rev-vdW-DF2 predicts that Pd$_3$Ag (Cmmm) has a density of states N(E) averaged over approximately E$_F$ ± 0.2 eV of 1.125 states/eV per atom and a mean Fermi speed of 3.358 10⁵ m/s.

WC gives HgBiAs (R3m) a density of states N(E) averaged over approximately E$_F$ ± 0.2 eV of 0.387 states/eV per atom and a mean Fermi speed of 9.230 10⁵ m/s.

WC predicts that YCuSn (P63mc) (on the lattice of YAuSn) has a density of states N(E) averaged over approximately E$_F$ ± 0.2 eV of 0.165 states/eV per atom.

TM gives Nb2CuCS2 (P3m1) (-1.5% biaxial strain in the (11-20) plane) a density of states N(E) averaged over approximately E$_F$ ± 0.2 eV of 0.261 states/eV per atom.

WC predicts that Ca$_2$La$_4$Sn$_2$PN (I4/mmm) has a density of states N(E) averaged over approximately E$_F$ ± 0.2 eV of 0.549 states/eV per atom.

HSE06 predicts that TiNbVW (F$\bar{4}$3m) (under biaxial strain of +0.75% in the (001) plane) has a density of states N(E) averaged over approximately E$_F$ ± 0.2 eV of 1.296 states/eV per atom, a mean Fermi speed of 4.574 10⁵ m/s, an E$_{strained}$ − E$_{unstrained}$ of 0.910 meV per atom and an average in-plane stress (tensile positive) of 1.227 GPa.

optB88-vdW predicts that MgHfPd (P4/nmm) has a density of states N(E) averaged over approximately E$_F$ ± 0.2 eV of 0.542 states/eV per atom.

OFR2 predicts that niobium (Fddd) has a density of states N(E) averaged over approximately E$_F$ ± 0.2 eV of 1.097 states/eV per atom and a mean Fermi speed of 5.663 10⁵ m/s.

LDA (VWN) predicts that Mg$_3$Zn$_2$Ag$_3$ (P$\bar{6}$2m) has a density of states N(E) averaged over approximately E$_F$ ± 0.2 eV of 0.313 states/eV per atom.

PBEsol gives TaNb$_2$W$_2$Mo (Cmmm) a density of states N(E) averaged over approximately E$_F$ ± 0.2 eV of 0.657 states/eV per atom, a polycrystalline shear modulus in the Voigt-Reuss-Hill approximation of 88.77 GPa, a modulus of elasticity (Hill average) of 238.0 GPa, a Voigt-Reuss-Hill Poisson ratio ν$_{VRH}$ of 0.341, an aggregate compressional wave velocity V$_P$ of 5.120 km/s and a transverse acoustic velocity v$_T$ in polycrystalline form of 2.516 km/s.

rev-vdW-DF2 gives Ti$_2$ZnGa$_3$ (R$\bar{3}$m) (in the Zr$_2$ZnGa$_3$ lattice) a density of states N(E) averaged over approximately E$_F$ ± 0.2 eV of 0.690 states/eV per atom.

WC gives Ti$_3$Zr$_3$Au$_2$ (R32) (in the Ti$_3$Nb$_3$Au$_2$ lattice) a density of states N(E) averaged over approximately E$_F$ ± 0.2 eV of 0.927 states/eV per atom.

PBEsol predicts that tantalum diantimonide (I4/mmm) (in the HfSb$_2$ lattice) has a density of states N(E) averaged over approximately E$_F$ ± 0.2 eV of 0.542 states/eV per atom, a free-carrier plasma energy averaged over all directions of 6.519 eV, an ω$_p$ (basal plane) of 6.487 eV, a bare c-axis plasma frequency ω$_p$,c of 6.584 eV, a ⟨ρλ⟩ (orientational average) of 10.19 10⁻¹⁶ Ω m² and an ab-plane ρ × λ of 10.23 10⁻¹⁶ Ω m².

PBEsol predicts that Zr2AgAl2 (P4/mbm) has a density of states N(E) averaged over approximately E$_F$ ± 0.2 eV of 0.441 states/eV per atom, a polycrystalline shear modulus in the Voigt-Reuss-Hill approximation of 73.36 GPa, a modulus of elasticity (Hill average) of 181.5 GPa, an elastic tensor component C$_{11}$ of 189.0 GPa, an elastic tensor component C$_{12}$ of 86.10 GPa and an elastic tensor component C$_{13}$ of 78.88 GPa.

LDA predicts that WC-type tantalum carbide has a density of states N(E) averaged over approximately E$_F$ ± 0.2 eV of 0.790 states/eV per atom and a mean Fermi speed of 3.833 10⁵ m/s.

PBEsol predicts that Al$_5$N$_2$P$_2$As (R3m) (ε_[1$\bar{1}$00] = -1%, uniaxial) has a density of states N(E) averaged over approximately E$_F$ ± 0.2 eV of 0.081 states/eV per atom, an E$_{strained}$ − E$_{unstrained}$ of 0.549 meV per atom and a stress along the uniaxial loading direction (positive for tension) of -1.082 GPa.

HSE06 gives Mo$_2$W$_5$ (R$\bar{3}$m) a density of states N(E) averaged over approximately E$_F$ ± 0.2 eV of 0.341 states/eV per atom.

WC gives SnGe4C (I-4m2) (at 3 GPa) a density of states N(E) averaged over approximately E$_F$ ± 0.2 eV of 0.245 states/eV per atom.

LDA predicts that WNbSiGe (Pmm2) has a density of states N(E) averaged over approximately E$_F$ ± 0.2 eV of 0.559 states/eV per atom.

SCAN predicts that MgSc$_3$Ir$_2$ (P4/mmm) has a density of states N(E) averaged over approximately E$_F$ ± 0.2 eV of 0.378 states/eV per atom.

HSE06 gives W$_2$Nb (Cmcm) (under biaxial strain of -2.4% in the (100) plane) a density of states N(E) averaged over approximately E$_F$ ± 0.2 eV of 0.347 states/eV per atom, an E$_{strained}$ − E$_{unstrained}$ of 32.91 meV per atom and an average in-plane stress (tensile positive) of -14.02 GPa.

r²SCAN+SOC gives GeSi$_6$C (P3m1) a density of states N(E) averaged over approximately E$_F$ ± 0.2 eV of 0.070 states/eV per atom.

LDA predicts that C49 hafnium disilicide has a density of states N(E) averaged over approximately E$_F$ ± 0.2 eV of 0.226 states/eV per atom.

PBEsol+SOC predicts that AlPd2Cu (Fm-3m) has a density of states N(E) averaged over approximately E$_F$ ± 0.2 eV of 0.427 states/eV per atom.

rev-vdW-DF2 gives Mg$_4$AuAg$_2$ (R$\bar{3}$m) a density of states N(E) averaged over approximately E$_F$ ± 0.2 eV of 0.285 states/eV per atom.

HSE06 predicts that D019 Zr$_3$Al has a density of states N(E) averaged over approximately E$_F$ ± 0.2 eV of 0.467 states/eV per atom.

SCAN+rVV10 gives ruthenium dinitride (Pnnm) a density of states N(E) averaged over approximately E$_F$ ± 0.2 eV of 0.342 states/eV per atom.

revTPSS predicts that WMoSn (I4/mmm) has a density of states N(E) averaged over approximately E$_F$ ± 0.2 eV of 0.342 states/eV per atom.

SG4 predicts that TaMoSi3C5 (R3m) has a density of states N(E) averaged over approximately E$_F$ ± 0.2 eV of 0.373 states/eV per atom.

rVV10 predicts that Pt2S3Te (P3m1) (+3% biaxial strain in the (0001) plane) has a density of states N(E) averaged over approximately E$_F$ ± 0.2 eV of 0.305 states/eV per atom, an E$_{strained}$ − E$_{unstrained}$ of 17.46 meV per atom and an average in-plane stress (tensile positive) of 4.514 GPa.

r2SCAN gives Ru$_2$Al$_3$ (I4/mmm) ((110)-plane biaxial strain: -4.5%, cell clamped out of plane) a density of states N(E) averaged over approximately E$_F$ ± 0.2 eV of 0.215 states/eV per atom, an E$_{strained}$ − E$_{unstrained}$ of 92.34 meV per atom and an average in-plane stress (tensile positive) of -27.50 GPa.

PBEsol predicts that Pt$_2$B (P6$_3$/mmc) (under biaxial strain of +0.75% in the (0001) plane) has a density of states N(E) averaged over approximately E$_F$ ± 0.2 eV of 0.575 states/eV per atom, an E$_{strained}$ − E$_{unstrained}$ of 1.713 meV per atom and an average in-plane stress (tensile positive) of 2.635 GPa.